First-principles data

formula  space group  system  functional  DOS near E_F (about ±0.4 eV) [states/eV per atom]
Ir₉HfSc₂  P4/mmm, #123  neutral boron at an interstitial site, 24-atom supercell  r2SCAN+D3(BJ)  0.694
hP12-tungsten diboride  -  palladium incorporated on the tungsten sublattice, 25% Pd-doped  DFT-PBEsol  0.239